Calculated properties

Task: estimate the r2SCAN result for As on O's site in rutile SnO2 (P42/mnm) (charge +3, As relaxed off the site, like an interstitial beside a vacancy).
Answer: distance of the arsenic atom from its nominal lattice position 1.27 angstrom